aqueous cleavage of the Zn-O bond of Zn(OH)(H2O)2-OZn(OH)(H2O)2 (a cluster model of an oxide of In, Ga, Zn or Sn, such as IGZO or ITO) by water (helped by NH3), 3 extra explicit H2O, [etchant] = 1 M, hydrolysis pathway | LC-ωPBE-D3(BJ)/SMD//B3LYP-D4 (remark: this method missed its lab check; includes the metal's uptake of water; the metal may hold too few waters; forms with a further bridge, which can be much lower, were left out) | Gibbs energy of the transition state relative to the separated reactants (Zn-O breaks, 25 °C) 23.3 kJ/mol
the aqueous cleavage of the Y-O bond of Y(OH)F(H2O)-OY(OH)2(H2O) (a cluster model of Y2O3) by OH⁻, 3 further explicit waters, etchant at 1 mol/L, hydrolysis | LC-ωPBE-D3(BJ)/SMD//B3LYP-D4 (remark: this method missed its lab check; includes the metal's uptake of water; the metal may hold too few waters; forms with a further bridge, which can be much lower, were left out) | Gibbs energy of the transition state relative to the separated reactants (Y-O breaks, 25 °C) -41.5 kJ/mol | Gibbs energy of the product complex relative to the separated reactants (25 °C) -47.0 kJ/mol